Within HSE06, the In_Ga⁰ defect in MgInGaO4 (Imma, orthorhombic) (supercell of 28 atoms) is found to have a calculated widest gap near the Fermi level of 3.623 eV and a calculated gap between filled and empty levels of 3.623 eV.